## nickel iron oxide NiFe₄O₈ in C2/m, No. 12
r²SCAN+U results
mean atomic volume: 10.7 Å³/atom

## tungsten iron phosphide WFeP in Pnma, No. 62
r2SCAN results
mean atomic volume: 11.9 Å³/atom